Computed values

PET-OMat-S (machine-learned potential) gives Mg4Hg2SeSTe4 in C2, No. 5 a shear modulus (Hill average) of 13.51 GPa, a Young's modulus (Hill average) of 36.20 GPa, a Poisson's ratio (Hill average) of 0.340, a longitudinal speed of sound in a polycrystal of 3.394 km/s, a transverse speed of sound in a polycrystal of 1.673 km/s and an elastic Debye temperature of 175.9 K.

PW91 predicts that 3C-SiC in F-43m (+2% uniaxial strain along [110]) has a calculated smallest direct gap of 4.385 eV. As measured, unstrained SiC (cubic, F-43m) has a smallest direct gap of 6.0 eV (300 K).